DFT results

Formula & System & Functional & Remark & Result \\
\hline
*BH$_3$ → *BH$_2$ + *H on Ru(0001) predosed with chlorine to 5.9 atoms nm⁻² & 1.02 nm² surface supercell & rev-vdW-DF2 & this method missed its lab check on clean surfaces' barriers & E$_{TS}$ − E$_{IS}$, with the adsorbed reactant as initial state 0.22 eV; reverse barrier height, E$_b$,rev, from products at infinite separation on the surface 0.48 eV; E$_{TS}$(covered) − E$_{TS}$(clean), both relative to the gas phase 0.70 eV \\
ligand loss from Ta(N(CH$_3$)$_2$)5* to give Ta(N(CH$_3$)$_2$)4* and N(CH$_3$)$_2$* on silicon-terminated TaSi$_2$(10$\bar{1}$2) & - & r2SCAN+rVV10//rev-vdW-DF2 & the same calculation in rev-vdW-DF2 missed its lab check & E$_{TS}$ − E$_{IS}$, with the adsorbed reactant as initial state 0.37 eV; transition-state level on the energy profile, with the gas-phase reactant as zero -0.65 eV \\